Computed values

near-interfacial V_O defect with one N atom added, a-Al2O3 on a-InGaZnO4, in the amorphous Al2O3, 0.4 Å away from interface 2
functional: HISS
remark: one site in one model; includes a wider rearrangement of the stack; an unsure charge correction; the same calculation in HSE06 missed its lab check
Et − Ev (+5/+4), a-InGaZnO4: 1.56 eV